Calculations on an In atom (bonded to 6 O at 2.12 to 2.26 Å) in amorphous indium-zinc oxide (2:1 In:Zn) (defect-free, quenched sample 4) with HSE06 on r²SCAN geometries (remark: such values missed their lab check, which had only other elements; a learned potential made the glass) yield a quadrupole coupling C_Q of ¹¹⁵In of 133 MHz.
With r²SCAN, we obtain for an In atom (with a share of the trapped electrons; neighbours O at 2.10, 2.15, 2.24 and 2.41 Å; nearest metal In at 2.81 Å; 2.6 Å from the defect) at interstitial H (charge -1; as a hydroxyl; nearest metals Ga at 2.4 Å, In at 2.5 Å, In at 2.6 Å, In at 2.6 Å and In at 2.9 Å) in amorphous indium-gallium oxide (2:1 In:Ga) (remark: such values missed their lab check, which had only other elements; a learned potential made the glass; it may ionize in a larger cell; metals trap two of the electrons, and in HSE06 such forms are almost never as stable as charge +1) a quadrupole coupling C_Q of ¹¹⁵In of -321 MHz and a field-gradient asymmetry η of 0.65.